[PBEsol] interstitial C at the asymmetric 52.2° grain boundary (3 -4 0)/(2 -11 10) (Σ75) in fcc Rh, site ranked 2 of 141 from the most stable by a learned potential, 0.92 solute atoms per nm² (remark: not checked against measurements): ΔE_seg (reference: solute at its most stable site in bulk Rh, negative = favourable) = -0.69 eV